| Crystal | Symmetry | System | Functional | Remark | ΔEB(Zn 2p) relative to the perfect crystal [eV] |
|---|---|---|---|---|---|
| monoclinic IGZO | P2/m | Ga monovacancy next to H at an interstitial site, Ga and Zn ordered in rows, charge -2, atom: Zn with 5 O at 1.96 to 2.09 Å, 3.0 Å from the defect | HSE06 ΔSCF on r2SCAN geometries | such values missed their lab check, which had only other elements | -1.08 |